1. MgZn2O3 (P-3m1, No. 164): rigid-ion Morse (force field) energy per atom referenced to the P2/m atomic arrangement -1.023 meV/atom
2. Pb2SnSe3 (Fmmm): PBEsol (remark: doubtful: the k-mesh, or the interpolation on it, may be too coarse) energy per atom referenced to the P2/m atomic arrangement -0.728 meV/atom
3. Hf2VC3 (P21/m): rSCAN (remark: doubtful: it includes the strain energy of another functional's geometry) energy per atom referenced to the P2/m atomic arrangement -33.17 meV/atom
4. Hf2TiNbN4 (Imma, No. 74), ordered Imma structure with 62% unlike-atom pairs: TPSS (remark: doubtful: it includes the strain energy of another functional's geometry) energy per atom referenced to the P2/m atomic arrangement 14.90 meV/atom
5. Y2GaAlN4 (Cmmm, No. 65): LDA energy per atom referenced to the P2/m atomic arrangement 121.6 meV/atom
6. Ta3NbC2 (Pm): SCAN (remark: doubtful: it includes the strain energy of another functional's geometry) energy per atom referenced to the P2/m atomic arrangement -1.084 meV/atom